We ran PBEsol ΔSCF on r2SCAN+rVV10 geometries on a surface Co atom (bonded to 9 Co, and to Si of the adsorbate; level with the adsorbate-free surface's top heavy atom; one of 3 alike) beside the adsorbed product of the step SiHMe3 → SiMe3* + H* on bare Co(0001) (coverage 1.19 per nm²) (remark: its lab check passed, but had no case like this; the product may have lower forms; about the mean of a spin-split line) and found that its XPS chemical shift of Co 2p3/2 from the substrate component is -0.13 eV.